Crystal, Space group, System, Method, Remark, Work function Φ [eV]
(1 0 0) tetragonal Co2 Pd1 Si2 surface, P4/mbm, 13.2 Å film, r2SCAN+rVV10, "doubtful: the cells may be in different spin or electronic states, so their differences needn't come from the stated change", 4.9
(11-20) trigonal Ni1 Pt1 surface, P3m1, 5.3 Å film, PBEsol, -, 5.1
Au3 Lu1, -, "(100) film, about 7 Å thick", PBEsol, -, 4.3
MnPtCuAl, -, "(110) film, about 11 Å thick", PBEsol, -, 4.7
Ti6Co5Cu, Immm, "(001) surface, 12.5 Å film", r²SCAN, doubtful, 4.2
(1 1 0) monoclinic Au2 Cu1 Pd2 surface, C2/m, 14.1 Å film, HSE06, -, 4.9
(0 0 1) orthorhombic Ge1 Pd1 Zr1 surface, Pnma, 7.7 Å film, r2SCAN+D3(BJ)-ATM, -, 3.6
(1 1 0) tetragonal Al1 Pd1 Zr2 surface, P4/mmm, 4.2 Å film, r2SCAN+D3(BJ), -, 3.7
(1 0 1) tetragonal Co1 Nb2 surface, I4/mcm, 3.8 Å film, HISS+SOC, -, 4.1
(1 1 0) tetragonal Ni1 Ti1 Zr2 surface, P4mm, 8.7 Å film, PBEsol, -, 3.7
(1 0 0) tetragonal Cu1 Ti1 W1 surface, P4/nmm, 4.7 Å film, PBEsol, -, 3.9
(1 0 0) orthorhombic Al5 P2 Sb3 surface, Imm2, 6.2 Å film, PBEsol, doubtful, 5.1